Calculated properties

As measured, HCl (Cmc21) has a density of 1.56 g/cm³ (solid, corrected to 0 K). When HCl phase III is calculated with r²SCAN+D4, the crystallographic density D$_x$ is 1.61 g/cm^3 and the ΔE vs. competing phases is -528 meV/atom.